the reaction Ru(C2H5)* → Ru(CH3CH)* + H* on Ru(10-15)
functional: harmonic transition-state theory on RPBE//rev-vdW-DF2
log10 of the forward rate constant in s⁻¹ (200 °C): 10.1
log10 of the forward rate constant in s⁻¹ (300 °C): 10.6
log10 of the forward rate constant in s⁻¹ (400 °C): 11.0
log10 of the backward rate constant in s⁻¹ (300 °C, per site at unit coverages): 6.7

dissociation of adsorbed MoOBr$_3$ into adsorbed MoBr$_3$ and O on O-precovered Mo(110) (8.0 O atoms per nm²), lateral cell area: 1.12 nm²
functional: harmonic transition-state theory on rev-vdW-DF2
remark: this method missed its lab check on clean surfaces' barriers; the layer rearranges into a higher form than its reference, and a lower one may exist; the barrier may be far too high, as the top wasn't joined to the reactant; no saddle, as the path falls straight to the products; may be too fast, as any rise to the separated fragments isn't counted
log10 of the forward rate constant in s⁻¹ (200 °C): 6.3
log10 of the forward rate constant in s⁻¹ (300 °C): 7.3
log10 of the forward rate constant in s⁻¹ (400 °C): 8.0